At the HSE06 hybrid DFT level, a Ga atom (bonded to 3 N at 1.89 Å; 4.4 Å from the defect's centre; 1.0 Å into the Al0.25Ga0.75N from the interface at the metal face (0001) of Al0.25Ga0.75N) at interstitial H (charge +1; 1.8 Å into the amorphous Si3N4 from the interface at the metal face (0001) of Al0.25Ga0.75N) in a stack of Al0.25Ga0.75N with Si3N4 films on its polar faces (remark: one small model of the interface; includes a wider rearrangement of the stack; a bond of the stack has broken) shows a ground-state intrinsic atomic orbital charge q_IAO of Ga of 0.92 e.